DFT results

AuCN [R3m] | r²SCAN+D3(BJ)-ATM | volume per atom: 18.5 Å³/atom
Cu2CdSiSSe3 [Cm] | PET-MAD-S 1.6+D3(BJ) (machine-learned potential) | volume per atom: 21.1 Å³/atom
Ti3Si4C7 [R3m], ε_biax = -1% in the (10-10) plane | HSE | volume per atom: 11.2 Å³/atom
ZrTa2 [Fd-3m] | r²SCAN | volume per atom: 20.2 Å³/atom
CaScCu2Pb2 intermetallic [P-3m1], ε_biax = +1% in the (0001) plane | r²SCAN | volume per atom: 22.3 Å³/atom
NbRu2Pt intermetallic [C2/m] | HSE | volume per atom: 14.5 Å³/atom
Zn3S2Te [I-4m2], ε_biax = +2.4% in the (001) plane | Stillinger-Weber (force field) | volume per atom: 23.2 Å³/atom
Pb4CGe3 [P-4m2] | vdW-DF3-opt2 | volume per atom: 28.4 Å³/atom